{"formula": "Er2Ir6B", "sg": "Fm-3m", "xc": "DFT-PBEsol", "bulk modulus [GPa]": 255}
{"formula": "cubic BaF2 (110)/tetragonal AgAlSe2 (101)", "xc": "r2SCAN+rVV10", "work of separation [J/m²]": 0.789, "shortest distance across [Å]": 1.71, "interface dipole [eV]": -1.91}
{"formula": "YMg2N2", "sg": "P-3m1, #164", "xc": "r2SCAN+rVV10", "work of adhesion to Mg(0001) by r2SCAN+rVV10 [J/m²]": 1.40, "energy of the interface with Mg(0001) by r2SCAN+rVV10 [J/m²]": -0.33, "wetting ratio with Mg(0001) by r2SCAN+rVV10": 0.99}
{"formula": "orthorhombic TiGe2 (010)/cubic SrO (100)", "xc": "r2SCAN+rVV10", "shortest distance across [Å]": 1.92, "interface dipole [eV]": 2.15}
{"formula": "monoclinic InGa3N4 (010) [wurtzite (11-20)] on a cubic Si (100) substrate", "xc": "r2SCAN+rVV10 with HSE06 band edges", "valence offset (film less substrate) [eV]": -1.77, "conduction offset (film less substrate) [eV]": -0.700}
{"formula": "Fm-3m MgO(100) on Fd-3m Si(100)", "xc": "r2SCAN+rVV10", "shortest distance across [Å]": 1.76, "interface dipole [eV]": -2.59}
{"formula": "BaCN2", "sg": "R-3c", "xc": "DFT-r2SCAN", "volume [Å³/atom]": 20.1}
{"formula": "Ta6Ni7", "sg": "R-3m", "case": "(0001) surface", "xc": "DFT-r2SCAN", "surface energy [J/m2]": 2.44}
{"formula": "Pna21 MgGeN2(010) on Cmc21 Bi2GeO5(100)", "xc": "r2SCAN+rVV10 with HSE06 band edges", "valence offset (film less substrate) [eV]": 0.610, "conduction offset (film less substrate) [eV]": 1.24}
{"formula": "hexagonal YSi2 (10-10)/cubic NaCl (100)", "xc": "r2SCAN+rVV10", "shortest distance across [Å]": 3.05, "interface dipole [eV]": 0.464}
{"formula": "cubic ScAl3 (111)/cubic NaBr (100), lattice match 2", "xc": "r2SCAN+rVV10", "shortest distance across [Å]": 3.26, "interface dipole [eV]": 0.821}
{"formula": "trigonal MgCl2 (0001) on a tetragonal AgAlS2 (110) substrate", "xc": "r2SCAN+rVV10 with HSE06 band edges", "valence offset (film less substrate) [eV]": -2.08, "conduction offset (film less substrate) [eV]": 1.73}
{"formula": "hexagonal LaZn5 (10-10)/cubic CaO (100), lattice match 2", "xc": "r2SCAN+rVV10", "shortest distance across [Å]": 2.05, "interface dipole [eV]": 2.35}
{"formula": "cubic BeSe (110)/cubic LuNiSb (110)", "xc": "r2SCAN+rVV10", "work of separation [J/m²]": 0.710, "shortest distance across [Å]": 2.36, "interface dipole [eV]": 0.824}
{"formula": "hexagonal MoP (10-11)/tetragonal BaTe3 (100)", "xc": "r2SCAN+rVV10", "shortest distance across [Å]": 2.67, "interface dipole [eV]": -0.260}
{"formula": "yttrium scandate", "sg": "R3c, #161", "xc": "DFT-r2SCAN", "strain at the best match to GaN(0001) that keeps its symmetry [%]": 0.9, "smallest cell that fits GaN(0001) within 2% [Å²]": 26, "strain at the best simple match to GaN(0001) that keeps its symmetry [%]": 0.9, "strain at the best simple match to GaN(0001) [%]": 0.9}
{"formula": "P-31m Ta2N(10-10) on Cmc21 Si2N2O(110)", "xc": "r2SCAN+rVV10", "remark": "this method failed a lab check: work of separation", "work of separation [J/m²]": 3.58}
{"formula": "Re(0001) on MgWO4(010) (wolframite structure)", "xc": "r2SCAN+rVV10", "spacing [Å]": 2.17}
{"formula": "cubic Al (111)/orthorhombic Si2CN4 (100)", "xc": "r2SCAN+rVV10", "remark": "this method failed a lab check: work of separation", "work of separation [J/m²]": 1.36}
{"formula": "I4/mmm In(101) on P63/mmc WSe2(0001)", "xc": "r2SCAN+rVV10", "shortest distance across [Å]": 3.45, "interface dipole [eV]": 0.00126}
{"formula": "cubic Tm2O3 (110) on a cubic Si (110) substrate", "xc": "r2SCAN+rVV10 with HSE06 band edges", "remark": "4f levels left out", "valence offset (film less substrate) [eV]": -3.84, "conduction offset (film less substrate) [eV]": 0.690}
{"formula": "Ti2SnO", "sg": "P63/mmc, #194", "xc": "DFT-r2SCAN", "remark": "the crystal is unstable", "energy given off on taking up solid Al [eV per Al atom]": 4.49}
{"formula": "ScZrTiOs3", "sg": "P4mm, #99", "xc": "DFT-r2SCAN", "net magnetic moment [μB/atom]": 0.00}
{"formula": "Y3CoNi2Al3", "sg": "P-62m, #189", "xc": "DFT-PBEsol", "density [g/cm³]": 5.52, "energy above competing phases [meV/atom]": 11, "states at Fermi level [per eV per atom]": 0.83}
{"formula": "cubic Ag (111)/cubic Pd3Sn (111)", "xc": "r2SCAN+rVV10", "work of separation [J/m²]": 2.58, "shortest distance across [Å]": 2.84, "contact potential [eV]": -0.118}
{"formula": "Fm-3m Al(111) on Ibam Ba2ZnSb2(010)", "xc": "r2SCAN+rVV10 with HSE06 band edges", "remark": "this method failed a lab check: a barrier's change between two metals on one substrate", "electron barrier [eV]": 0.175, "hole barrier [eV]": 0.440}
{"formula": "MgTi2O4", "sg": "P41212, #92", "xc": "DFT-r2SCAN", "largest atomic moment [μB]": 0.65, "magnetisation [T]": 0.00, "lead of parallel spins over the best other order [meV per magnetic atom]": -12}
{"formula": "hexagonal Co (0001) contact to trigonal AlPO4 (0001)", "xc": "r2SCAN+rVV10 with HSE06 band edges", "remark": "this method failed a lab check: a barrier's change between two metals on one substrate", "electron barrier [eV]": 2.94, "hole barrier [eV]": 4.91}
{"formula": "Ba in Al at 600 K", "xc": "DFT-r2SCAN", "free energy of segregation to grain boundaries [eV]": -2.36, "segregation energy at the deepest site [eV]": -3.55, "volume added per dissolved atom [Å³]": 32.8}
{"formula": "trigonal SiO2 (10-10)/orthorhombic Si2N2O (100), lattice match 2", "xc": "r2SCAN+rVV10", "shortest distance across [Å]": 1.61}
{"formula": "Ti4GaC5", "sg": "P3m1, #156", "xc": "DFT-r2SCAN", "volume [Å³/atom]": 10.6}
{"formula": "tetragonal TiAl (101)/rhombohedral CaSnO3 (0001)", "xc": "r2SCAN+rVV10", "remark": "this method failed a lab check: work of separation", "work of separation [J/m²]": 0.856}